First-principles data

interstitial H near the interface of HfO2 on Ge(001), 3.9 Å into the Ge from interface 1, the upper (001) face of Ge against HfO2, bonded to 1 Ge at charge +1, bonded to 1 Ge at charge -1 / HSE (remark: one site in one model; a metastable level; its depth differs with its charge; this method missed its lab check) / E(0/-1) − EV, with EV of Ge 0.30 eV / (0/-1) charge transition level below the CBM of Ge 0.37 eV / Fermi level above the amorphous HfO₂ VBM at which charge states 0 and -1 have equal formation energy 2.14 eV / Ec − E(0/-1), amorphous HfO₂ 3.42 eV